First-principles data

C₂N₂S₃ (space group Pnma, #62), at a pressure of 4 GPa / HSE06+D3 / calculated energy band gap: 3.43 eV